Simulation summary

InCoZrMg (space group F-43m, No. 216)
functional: rev-vdW-DF2+SOC
calculated band gap: 0.37 eV